derived from HSE06 and from r2SCAN's bands fitted to HSE06's (with spin-orbit coupling) gives Al4O2(BO4)(BO3) (Cmc21) (temperature: 300, bands: hse06, carriers: holes, doping: 19) a calculated band gap with SOC of 7.19 eV.
derived from HSE06 and from r2SCAN's bands fitted to HSE06's (with spin-orbit coupling) gives beryllium oxide (No. 55) (temperature: 300, bands: hse06, carriers: holes, doping: 19) a calculated band gap with SOC of 9.35 eV. Experimentally, BeO (P63mc) has a band gap of 10.6 eV.